First-principles data

AlN, vacant N site next to Y incorporated on the Al sublattice, charge +2, spin 1/2, about Cs symmetry, nucleus: Al with 4 N at 1.88 to 1.94 Å, 2.95 Å from the atom with the most spin, mean of 2 alike; DD-PBE0 on HSE06 geometries (remark: rough, as it's sensitive to the k-mesh; the isotropic part lacks core polarization); ²⁷Al isotropic hyperfine coupling constant: 12.4 MHz; ²⁷Al anisotropic hyperfine constant b (A∥ = a + 2b): 0.60 MHz
α-Al2O3 in R-3c, F on O's site next to Mg on Al's site, charge -1, spin 1/2, about C1 symmetry, nucleus: Al with 5 O at 1.83 to 2.04 Å, with the most spin; PBEsol on HSE06 geometries (remark: this charge is never the stable one; the isotropic part lacks core polarization); ²⁷Al isotropic hyperfine coupling constant: 715 MHz; ²⁷Al anisotropic hyperfine constant b (A∥ = a + 2b): 22.0 MHz